HfF4(100) surface with one added formula unit of HfF4, reaction HfI* + F* + SiI4(g) → HfI2* + SiFI3(g) at the added Hf atom (originally bonded to 6 F), 1.52 nm² cell
functional: rev-vdW-DF2//r2SCAN+rVV10
remark: not checked against measurements
energy of reaction for ligand uptake: -0.07 eV

hafnon (HfSiO4), Er replacing Si
functional: G0W0 from r2SCAN + r2SCAN relaxation energies
remark: the carriers may be the host's own; a charge may not be stable; the host's gap may be too narrow; the carriers probably lie mostly on the host's atoms; not converged with the cell's size; not checked against measurements; 4f levels left out
triple donor level (+3/+2) above E_v: 0.81 eV

amorphous multicomponent oxide with In, Ga and Zn cations in a mole ratio of 3:2:1, In atom (bonded to 4 O at 2.00 to 2.17 Å), defect-free, quenched sample 8
functional: HSE06 on r2SCAN geometries
remark: such values missed their lab check, which had only other elements; a learned potential made the glass
indium-115 quadrupolar coupling C_Q: -463 MHz

COOH adsorbed on Si-terminated HfSi(210) (axes b < c < a)
functional: rev-vdW-DF2
net Bader charge of the adsorbate: -1.36 e
work function change upon adsorption at one adsorbate per 1.07 nm²: -0.06 eV
highest harmonic vibrational frequency of the adsorbate: 3486 cm^-1

association complex formed by PtH(CH3)(CO)2 and AlH3 in the gas phase before they exchange ligands to yield PtH2(CO)2 and AlH2(CH3), singlet
functional: PW6B95-D3(BJ)//ωB97X-D3(BJ)
remark: not checked against measurements
H_rel (298 K, separated reactants as zero): -47.0 kJ/mol

rutile GeO2, Al–Si defect pair (Al(Ge)–Si(Ge)), charge -1, atom: O with 1 Si at 1.76 Å, 1 Ge at 1.88 Å and 1 Al at 1.89 Å, 1.8 Å from the defect
functional: r2SCAN ΔSCF
remark: such values missed their lab check
O 1s core-level shift (CLS) referenced to the ideal bulk crystal: -0.62 eV
O 1s BE shift due to initial-state effects, relative to the perfect lattice: -1.02 eV
ΔE_B(O 1s) due to final-state effects (vs. the pristine host): 0.40 eV

zircon (ZrSiO4), N–P defect pair (N(O)–P(Si)), in its lowest form at each charge
functional: DD-r2SCAN
remark: not checked against measurements
transition level (0/-2) above E_v: 6.95 eV
pressure derivative of the (0/-2) level position above the valence-band maximum: 27 meV/GPa
pressure derivative of the (0/-2) level depth below the conduction-band minimum: 0 meV/GPa

Mn_3/C54-TiSi2(001) (bare), lowest form found, unreacted with the surface
functional: DFT (PBEsol)
remark: the same calculation in r2SCAN+rVV10 missed its lab check; rests on an intact structure that is metastable against reacting with the surface; the thin slab distorts; the surface is metastable, as it has a lower form
E_b/n relative to isolated adatoms (positive = attractive): 0.62 eV
energy to remove one atom from the cluster as an isolated adatom: 1.01 eV
E_b = (E_slab + n E_atom − E_cluster/slab)/n: 3.70 eV

amorphous-phase Zn2SiO4, reaction Zn-O + H2 → Zn-H + H-O of one molecule with one Zn-O bond, lowest found in a search over such bonds
functional: PBE0-D3(BJ) on r2SCAN+rVV10 geometries
remark: barely checked against measurements; a learned potential made the glass; probably about 0.2 eV too low, to judge by coupled cluster on molecules; the search is unsure in glasses with a metal; reducing the cations instead may be far more favourable; the attacked bond doesn't fully break; a higher saddle may lie on the way
reaction barrier measured from the free molecule and the empty glass: 0.01 eV

aqueous oxidation of the Si-P bond of SiH2(OH)-PH2 (a cluster model of phosphorus-doped silicon) by H2O2, 3 further explicit waters, etchant at 1 mol/L, a second alternative to the lowest path found, multistep oxidation
functional: ωB97M-V/SMD//B3LYP-D4
remark: this method missed its lab check; probably too high, as this functional overestimates saddles with a long O-O bond
Gibbs free energy barrier at 25 °C (largest rise from the reactants or any preceding minimum): 126.7 kJ/mol

the reaction Si3H8* → SiH3SiH2SiH2* + H* on Si-terminated tetragonal MoSi2(112) precovered with 14.5 F per nm², 1.24 nm² cell
functional: r2SCAN+rVV10//rev-vdW-DF2
remark: the same calculation in rev-vdW-DF2 missed its lab check on clean surfaces' barriers; the surface itself rearranges; the layer rearranges into a lower form than its reference; the layer has a lower arrangement that the search missed; the barrier may be far too high, as the path may not begin at the reactant's lowest pose; counts from the reactant's rearranged layer; the top may be too high, as its layer is in a higher form than the reactant's; may include a further rebuilding of the surface
energy barrier for the surface reaction from the adsorbed initial state: 1.62 eV

In DB (neighbors: 2 As, 1 O) near the HfO2/InAs(001) interface (In-terminated InAs), 0.3 Å into the InAs from interface 1, the upper cation-terminated (001) face of InAs against HfO2, total charge 0, reaction: In• + H2 → In-H + H
functional: hybrid DFT (HSE06)
remark: one path at one site in one model; not checked against measurements
reaction energy at infinite separation of reactants and products: 1.95 eV

zinc blende GaAs, Ir replacing Ga, charge 0, spin 1, about Cs symmetry, nucleus: Ga with 4 As at 2.45 to 2.46 Å, 4.01 Å from the atom with the most spin, mean of 2 alike
functional: hybrid DFT (HSE06)
remark: the ground state is unsure
∫(ρ↑ − ρ↓) dV over the atom's Voronoi cell: 0.028 electrons
s-orbital spin population in the atom's PAW sphere: 0.006 electrons
site-projected net spin of p character (PAW sphere): 0.011 electrons
integrated d spin density inside the atomic PAW sphere: 0.005 electrons

reaction Ru(EtCp)2* → Ru(EtCp)* + (EtCp)* on Al-terminated RuAl(100) precovered with 1.2 (EtCp) per nm², 1.61 nm² cell
functional: rev-vdW-DF2
remark: the barrier may be too high, as the path starts above the reactants' lowest state; the layer rearranges into a higher form than its reference, and a lower one may exist; the search may have missed a lower arrangement of the layer; the saddle is mainly another motion than the bond's breaking
stretched Ru-C bond length in the TS geometry (bond breaking): 2.14 Å
ν_imag of the transition state (magnitude, slab frozen): 28 cm^-1
net Bader charge of the adsorbate at the transition state: -0.67 e
ZPE correction to E_a,fwd: -0.13 eV

Nb4N3 [I4/mmm], K impurity, rich limits set by the pure elements or spontaneous vacancies, ignoring other compounds
functional: optB86b-vdW on r2SCAN geometries
remark: the same calculation in r2SCAN missed its lab check; this route is in doubt
activation energy for Nb-vacancy-mediated diffusion at equilibrium under Nb-rich conditions, referenced to the most stable site: 5.42 eV
equilibrium activation energy for diffusion by the Nb vacancy mechanism, relative to its most stable site (N-rich limit): 3.41 eV

reaction Rh(cod)(Cp)* → Rh(cod)* + (Cp)* on Rh(211) precovered with 11.2 H per nm², 1.78 nm² cell, cod: 1,5-cyclooctadiene
functional: harmonic transition-state theory on RPBE//rev-vdW-DF2
remark: an adsorbate's ring lies on the surface, and has nearly left its metal; the barrier may be too high, as the path starts above the reactants' lowest state; may be too fast, as any rise to the separated fragments isn't counted; the reactant is unbound in this method, so this means little
lg(k_fwd/s⁻¹) at 200 °C: -0.8
lg(k_fwd/s⁻¹) at 300 °C: 1.5
lg(k_fwd/s⁻¹) at 400 °C: 3.1

rhombohedral Bi2Te3, P interstitial
functional: r2SCAN+rVV10 with HSE06 band edges
remark: a lower state may be missing; spin-orbit coupling matters here, and is left out; this method missed its lab check
transition level (+3/-1) above E_v: 0.48 eV
transition level (+3/-1) below E_c: 0.36 eV

Zr3Al [Pm-3m], randomly distributed Al_Zr substitutional defects, 5.8 per 100 lattice sites, or 8% of the Zr sites
functional: DFT (PBEsol)
RMS atomic displacement from lattice sites: 0.07 Å
largest principal lattice strain in any cell vs. the perfect crystal at the same volume (±2 points): 0.3 %

OsSi [Pm-3m], unsupported Ø 0.81 nm nanowire with [100] axial orientation, made, 12 atoms per repeat, as Os6Si6, 300 K, current along the wire, by projection on atomic spheres
functional: DFT (r2SCAN)
remark: magnetic here, unlike the bulk, perhaps spuriously; functionals differ widely on its moments; its moments gain little, and may vanish with more k-points
relative contribution of under-coordinated atoms to the ballistic conductance: 86.0 %

the reaction Si3H8* → SiH3SiHSiH3* + H* on Ni/Si-terminated NiSi(111) precovered with 1.9 dmap per nm², 1.54 nm² cell, dmap: 1-dimethylamino-2-propoxide
functional: r2SCAN+rVV10//rev-vdW-DF2
remark: the same calculation in rev-vdW-DF2 missed its lab check on clean surfaces' barriers; the layer rearranges into a lower form than its reference; the layer has a lower arrangement that the search missed
reverse barrier height, E_b,rev, from products at infinite separation on the surface: 1.58 eV

reaction Sc(Me-amd)Cp2* + H* → Sc(Me-amd)(Cp)* + CpH* on Al/Sc-terminated Al3Sc(111) precovered with 6.9 H per nm², 2.03 nm² cell, Me-amd: N,N'-dimethylacetamidinate
functional: r2SCAN+rVV10//rev-vdW-DF2
remark: the same calculation in rev-vdW-DF2 missed its lab check on clean surfaces' barriers; the layer rearranges into a higher form than its reference, and a lower one may exist; the search may have missed a lower arrangement of the layer; the barrier may be too low, as DFT didn't follow the whole path; DFT didn't follow the whole path; the saddle is mainly another motion than the bond's breaking
activation barrier with respect to the separately adsorbed reactants: 1.80 eV

rhombohedral perovskite LaAlO3, F–N defect pair (F(O)–N(O)), in its lowest form at each charge
functional: hybrid DFT (HSE06)
remark: rough, as the host's stress is far from linear; not checked against measurements
V_rel (q = +1, E_F = VBM): 3.6 Å3
defect relaxation volume in charge state +1 at E_F = E_CBM: 2.1 Å3

hydroxylated (101) face of α-cristobalite SiO2 with 4.9 OH nm⁻² present as single silanols, band of the bend of OH bonded to Si (mixed with the Si-O stretch of OH bonded to Si; motion of the slab's own bonds; 2 modes per cell) at the reacting site before the step O-H* + MoCl5 → O-MoCl4* + HCl, 1.6 nm² cell
functional: DFT (PBEsol)
remark: such values missed their lab check in r2SCAN+rVV10
intensity-weighted mean harmonic frequency: 992 cm^-1

HCHO* → CH2* + O* on Ru(0001) precovered with 5.9 CH3/nm², 1.02 nm² cell
functional: harmonic transition-state theory on r2SCAN+rVV10//rev-vdW-DF2
remark: the same calculation in rev-vdW-DF2 missed its lab check on clean surfaces' barriers
lg(k_fwd/s⁻¹) at 200 °C: 3.6
lg(k_fwd/s⁻¹) at 300 °C: 5.3
lg(k_fwd/s⁻¹) at 400 °C: 6.6
log10 of the reverse reaction rate per site in s⁻¹ at unit coverages and 300 °C: -4.4

a shorted capacitor of polar (Pca21) HfO2 (001) between W(110) electrodes, 8 cation planes thick, bcc W strained to fit the film, abrupt single-domain model, polarization counted from cubic fluorite, with 1/2 H added for each outermost cation at its top interface, polarized away from the top interface
functional: RPBE on r2SCAN+rVV10 geometries
remark: not checked against measurements
E_z in the film (+z along the out-of-plane polarization): 1.7 MV/cm

cassiterite (SnO2), Pd replacing Sn, charge +1, spin 1/2, about C2v symmetry, nucleus: Sn with 6 O at 2.02 to 2.27 Å, 2.27 Å from the atom with the most spin, mean of 2 alike
functional: PBEsol on HSE06 geometries
remark: the isotropic part lacks core polarization
isotropic ¹¹⁹Sn hyperfine coupling constant A_iso: 67.7 MHz
A_dip(¹¹⁹Sn) (A∥ = A_iso + 2A_dip): 2.19 MHz

low-density a-InGaZnO4 model with ρ = 5.53 g·cm⁻³, O atom (neighbours Zn at 1.88 Å (which has 3 O), Zn at 1.93 Å (4 O), In at 2.01 Å (4 O); 3.39 Å from the defect) at an O vacancy (charge +2; the missing O was bonded to 2 In and 1 Zn; nearest metals Zn at 2.8 Å, In at 2.9 Å, Zn at 3.2 Å, In at 3.3 Å and Ga at 3.6 Å), 1 eV broadening, energy scale calibrated to ZnO's measured peak
functional: r2SCAN with half a core hole
remark: such values missed their lab check; a learned potential made the glass
rising-edge energy at 0.25 Mb in the O K-edge absorption spectrum: 531.15 eV
O K-edge XAS centroid (528–548 eV): 538.76 eV
O K-edge XANES peak energy (peak 1 of 4): 534.1 eV
O K-edge absorption peak energy (2nd of 4 peaks): 536.1 eV
photon energy at the 3rd of 4 O K-edge absorption maxima: 540.9 eV
photon energy of the 4th of 4 absorption maxima at the oxygen K edge: 547.4 eV

amorphous In-Ga-Zn oxide (In:Ga:Zn = 3:1:1), Zn atom (bonded to 4 O; 2.23 Å from the defect) at an O vacancy holding one H (charge +1; as H on metal; the missing O was bonded to 3 In and 1 Zn; nearest metals In at 2.1 Å, In at 2.2 Å, Zn at 2.2 Å, In at 2.4 Å and Ga at 2.9 Å)
functional: DFT (r2SCAN)
remark: such values missed their lab check; a learned potential made the glass
C_Q (e²qQ/h) of ⁶⁷Zn: -25.2 MHz
EFG tensor asymmetry: 0.88

isomerization of the cyclic adsorbate cyclo[CCCHCHCH]* to ring-opened CCHCHCHC* on Ir(100)
functional: rev-vdW-DF2
remark: this method missed its lab check
energy barrier for the surface reaction from the adsorbed initial state: 0.94 eV

amorphous indium gallium oxide with an atomic In:Ga ratio of 1:1, O atom (bonded to 1 In and 2 Ga; to 2 In and 2 Ga without the defect; 2.91 Å from the defect) at interstitial H (charge -1; as a hydroxyl; nearest metals Ga at 2.3 Å, Ga at 2.6 Å, In at 2.6 Å, Ga at 2.6 Å and In at 2.7 Å)
functional: LAK on r2SCAN geometries
remark: such values missed their lab check; a learned potential made the glass; metals trap two of the electrons, and in HSE06 such forms are almost never as stable as charge +1; includes a lasting rearrangement of the glass
¹⁷O quadrupole coupling constant (C_Q): 4.93 MHz

the aqueous cleavage of the Ge-N bond of GeF3-NH2 (a cluster model of the oxidised surface of a nitride of Ge) by HF with H3O⁺, 3 further explicit waters, etchant at 1 mol/L, its parts already together, associative path
functional: LC-ωPBE-D3(BJ)/SMD//B3LYP-D4
remark: this method missed its lab check; in ωB97M-V/SMD it lies below a neighboring minimum, so is no barrier from that side
relative free energy of the second transition structure (H transfer) at 25 °C, with the sum of the isolated reactants set to zero: -9.6 kJ/mol

4H-SiC [P63mc], C–vacancy defect pair (C(Si)–V(Si)), on the hexagonal site of Si and the quasi-cubic site of Si, net spin 2 μB at charge 0 and 3 μB at charge -1, in a metastable form at charge 0
functional: DD-r2SCAN
remark: may be a broken-symmetry spin state; the spin is unsure; such barriers missed their lab check, and real ones can be far lower
ΔE_b for hole capture, q = -1 (classical, from potential energy curves along the configuration coordinate): 1.67 eV
ΔE_b for h⁺ capture (Marcus), initial charge state -1: 1.66 eV